ordered Sc0.25Al0.75N in Pm-3m, neutral N-site vacancy (V_N) (next to 4 Al and 2 Sc), 32 atoms per supercell; PBE; mean outward shift of the defect site's first shell of neighbours 0.015 Å; largest shift of a host atom 0.182 Å
Sc5InN6 in C2/m, neutral N vacancy (next to 6 Sc), 36-atom cell; PBEsol; mean outward shift of the defect site's first shell of neighbours 0.088 Å; largest shift of a host atom 0.108 Å
orthorhombic BaSi2, neutral Si-site vacancy (V_Si) (site 3 of 3), 24 atoms per supercell; PBE; mean outward shift of the defect site's first shell of neighbours -0.086 Å; largest shift of a host atom 0.180 Å
In2GaPAs2 in P3m1, neutral P vacancy, 24-atom cell; PBEsol; mean outward shift of the defect site's first shell of neighbours -0.202 Å; largest shift of a host atom 1.028 Å
Ag3 Zn1 in P6_3/mmc, neutral Zn on the Ag site (Zn_Ag), 24 atoms per supercell; r2SCAN; mean outward shift of the defect site's first shell of neighbours -0.024 Å; largest shift of a host atom 0.078 Å
In1 N3 Sc2 in P-3m1, neutral Sc-site vacancy (V_Sc), +3% biaxial strain in the (0001) plane (cubic {111}), 24-atom supercell; LDA; mean outward shift of the defect site's first shell of neighbours 0.146 Å; largest shift of a host atom 0.160 Å
Mg5 O6 Zn1 in C2/m, neutral O-site vacancy (V_O) (next to 6 Mg), 36 atoms per supercell; PBE; mean outward shift of the defect site's first shell of neighbours 0.017 Å; largest shift of a host atom 0.023 Å
O14 Os3 Sn15 in Cm, neutral Sn-site vacancy (V_Sn) (site 5 of 11), 32 atoms per supercell; r2SCAN; mean outward shift of the defect site's first shell of neighbours 0.204 Å; largest shift of a host atom 0.439 Å